When Mo3O2S7 (Amm2, no. 38) is calculated with an optimally tuned hybrid (PBE-based, with a spin-orbit correction), the computed band gap indirectness (E_dir − E_g) from the optimally tuned hybrid is 0.02 eV.

When Nb2Hf2C3 (P4/mmm, no. 123) is calculated with r2SCAN, the ΔE_f is -0.7 eV atom⁻¹.

We ran r²SCAN, with faces that a learned potential relaxed and DFT didn't on rutile-type PdF2 and found that its formation energy of a 5 nm nanoparticle from MLIP-relaxed slabs (no DFT relaxation) is -1.340 eV atom⁻¹.

We ran r²SCAN on Al2Ga2P3As on Si at +1.25% strain, cation first (remark: positive if it keeps its carrier in the second material) and found that its VBM offset is 1.06 eV and its conduction-band offset ΔE_c is -0.0368 eV.